compound & space group & case & method & result \\
\hline
Sn3Ge5 & P-4m2, #115 & biaxially strained by -1.5% in the (110) plane & DFT (PBEsol) & density of states within about 0.2 eV of the Fermi energy 0.064 states/eV per atom; energy difference ΔE with respect to the unstrained lattice 3.601 meV per atom; mean in-plane stress σ∥ (positive = tensile) -1.456 GPa \\
ZrSnO4 & I-4m2 & +0.8% biaxial strain in the (001) plane & r2SCAN meta-GGA & calculated lowest direct bandgap 4.136 eV \\